Task: estimate the DD-PBE0 on HSE06 geometries result for Fe on Si's site in diamond cubic Si in Fd-3m (charge +1, spin 3/2, about Cs symmetry, nucleus: Fe with 4 Si at 2.36 to 2.43 Å, part of the defect and with the most spin) (remark: transition-metal guests' couplings missed their lab check; not fully relaxed; may be spin-contaminated; not a gapped ground state in this method; sensitive to the k-mesh; the orbital term is left out, and may be large).
Answer: isotropic ⁵⁷Fe hyperfine coupling constant A_iso -3.58 MHz and anisotropic ⁵⁷Fe hyperfine coupling constant b (A∥ = a + 2b) 5.63 MHz

Q: What does HSE give for Fe(i) in alpha-alumina (charge 0, spin 1, about S6 symmetry, nucleus: Fe with 2 Al at 2.13 Å and 6 O at 2.13 Å, part of the defect and with the most spin) (remark: transition-metal guests' couplings missed their lab check; the orbital term is left out, and may be large)?
A: The isotropic ⁵⁷Fe hyperfine coupling constant A_iso is -31.9 MHz and the anisotropic ⁵⁷Fe hyperfine coupling constant b (A∥ = a + 2b) is -3.80 MHz.